At the r2SCAN+rVV10 level, the reaction Se-Se + H2 → Se-H + H-Se of one molecule with one Se-Se bond in As$_2$Se$_3$ with an amorphous structure (at one 2.37 Å bond picked for a low transition state, with the attacked Se bonded to 1 Se and 1 As, and the leaving Se to 1 Se and 1 As at an angle of 86° to the bond, with the molecule beside it, before it reacts) (remark: a learned potential made the glass) shows a separation between the attacked Se and the departing Se of 2.37 Å, an internuclear distance r between the target selenium and the molecule's hydrogen atom that attacks it of 3.42 Å, a distance between the molecule's attacking and transferred hydrogen atoms of 0.75 Å and a Se(leaving)–H(transferred) distance of 2.90 Å.